Simulation summary

- Rh3Pt2 [#166]: SevenNet-l3i5 (machine-learned potential) lowest zone-center optical phonon frequency (negative if imaginary) 44.57 cm⁻¹
- C5H5N3O [#2]: HSE06+D3(BJ) lowest zone-center optical phonon frequency (negative if imaginary) 55.88 cm⁻¹
- MgHf4N5 [#71]: PET-MAD-S 1.6 (machine-learned potential) lowest zone-center optical phonon frequency (negative if imaginary) 102.3 cm⁻¹
- CrPt9Cu2 [#123]: MACE-MPA-0 (machine-learned potential) lowest zone-center optical phonon frequency (negative if imaginary) 59.39 cm⁻¹